Computed values

Calculations on the (11-1) surface of Cu2SiTe3 (Cc) (ending in 2 Te over CuSi, from the bulk band edges) with r²SCAN+rVV10 yield an ionization potential of 4.62 eV.
Calculations on the (100) surface of Ti3V2O9 (C2/c) (ending in O over Ti, from the bulk band edges) with r²SCAN+U yield an ionization potential of 5.88 eV.
With HSE06 hybrid DFT, we obtain for the (112) surface of CrVO4-type FePO4 (O-terminated, with O, O and PO beneath, from the bulk band edges) an ionization potential of 9.04 eV.
With HSE06 hybrid DFT, we obtain for the (20-1) surface of Y2SnTe4 (C2/m) (Te-terminated, with Y beneath, from the bulk band edges) an ionization potential of 4.90 eV.